compound; space group; method; density of states within about 0.2 eV of the Fermi energy [states/eV per atom]
Pt5Ag4; I4/mmm; WC; 0.645